Ag5Mg (Amm2, orthorhombic) / r2SCAN meta-GGA / a 4.755 angstrom / lattice parameter b 8.721 angstrom / lattice parameter c 5.039 angstrom / mass density 8.959 g/cm3 / mean nearest-neighbour distance 2.907 angstrom / mean interatomic distance between magnesium and its 12 nearest neighbouring atoms 2.909 angstrom
AlAuLu (P31m, trigonal), neutral missing Lu atom, simulation box of 27 atoms / DFT (PBEsol) / density of states within about 0.4 eV of the Fermi energy 0.535 states/eV per atom
In2YRbCl6 (R3, rhombohedral), neutral missing Cl atom (site 1 of 2), simulation box of 30 atoms / HSEsol / calculated width of the largest electronic gap close to EF 2.356 eV / calculated E_gap (HOMO-LUMO) 0.940 eV / total magnetic moment per cell 1 μ_B / highest spin magnetic moment among all atomic sites 0.162 μ_B
AlLa3O (Pm-3m, cubic) / MS0 / density of states within about 0.4 eV of the Fermi energy 0.637 states/eV per atom
Ni2Fe7, (0001)-oriented slab, ~7 Å thick ({111} of the parent cubic lattice) / DFT (PBEsol) / calculated VBM–CBM gap 0.00 eV
CuCo3S8 (R-3, rhombohedral), Ir replacing Co, 1/6 substitution / DFT (PBEsol) / density of states within about 0.4 eV of the Fermi energy 0.492 states/eV per atom / spin polarization around the Fermi energy 15.57 % / total magnetic moment per cell 3.049 μ_B / highest spin magnetic moment among all atomic sites 0.724 μ_B
Zn2ZrSc (Fm-3m, cubic), neutral Zr on the Sc site, simulation box of 32 atoms / HSE06 hybrid DFT / density of states within about 0.4 eV of the Fermi energy 0.565 states/eV per atom
(001)-oriented RuSe2 surface (Pa-3, cubic), t_film = 6.0 Å / AM05 / electron affinity (EA) 4.13 eV
BiGa2Sr5 (I4/mcm, tetragonal) / PET-MAD-S 1.6 (machine-learned potential) / enthalpy of formation -0.64 eV/atom
(100)-oriented Bi4Y5Se surface (I4/m, tetragonal), t_film = 19.4 Å / HSE06 hybrid DFT (remark: doubtful: it includes the strain energy of another functional's geometry) / surface energy σ 0.74 J/m2
(110)-oriented ordered Ge0.4Si0.6 surface (C2/c, monoclinic), slab thickness 4.7 Å, H-passivated / HSEsol / calculated VBM–CBM gap 3.23 eV
AlGa2In3N6 (R3, rhombohedral), Cd replacing Ga (site 1 of 2), 1/4 substitution / r2SCAN meta-GGA / a 5.855 angstrom / lattice parameter c 16.52 angstrom / ⟨d⟩ from the doped site to its 4 NNs 2.268 angstrom / relative change in mean atomic volume 2.689 %
Pt5Cu (P4/mmm) / r2SCAN meta-GGA / density of states within about 0.2 eV of the Fermi energy 1.475 states/eV per atom
WNbO4 (I41md, tetragonal) / HSE06 hybrid DFT (remark: doubtful: it includes the strain energy of another functional's geometry) / enthalpy of formation -2.21 eV/atom
Ni7Zr4Ge6 (Im-3m, cubic) / r2SCAN+SOC / density of states within about 0.4 eV of the Fermi energy 0.756 states/eV per atom
CuCoCa2O4 (Cmmm, orthorhombic) / r2SCAN meta-GGA (remark: doubtful) / magnetic moment 0.25 μB/atom